{"compound": "orthorhombic GeO4Ti", "space_group": "Pmn21, #31", "method": "r2SCAN meta-GGA", "remark": "without LO-TO splitting", "top zone-centre optical mode [1/cm]": 836}
{"compound": "Al6WO12", "space_group": "R-3", "method": "r2SCAN meta-GGA", "remark": "without LO-TO splitting", "top zone-centre optical mode [1/cm]": 896}